Calculated properties

As$_{2}$In$_{5}$P$_{2}$Sb (Cm), -0.8% uniaxial strain along [100] by DFT (PBEsol) (remark: without LO-TO splitting) -> top optical phonon 310 cm⁻¹
CoNi$_{3}$Si$_{8}$ (Pm$\bar{3}$m) by GFN1-xTB (tight binding) -> volume 15 Å³ per atom